{"compound": "trigonal Sn3Ge2Te10", "space_group": "#164", "method": "rVV10", "atomic volume [Å³ per atom]": 31.5}
{"compound": "orthorhombic KCu2NbS4", "space_group": "#40", "method": "SevenNet-0 (machine-learned potential)", "atomic volume [Å³ per atom]": 24.2}
{"compound": "BaPtSe", "space_group": "P63/mmc", "method": "GGA-PBEsol", "atomic volume [Å³ per atom]": 24.9}
{"compound": "Sn2AsS", "space_group": "R-3m", "system": "-3.6% uniaxial strain along [11-20]", "method": "MS-PBEl", "calculated band gap [eV]": 0.00}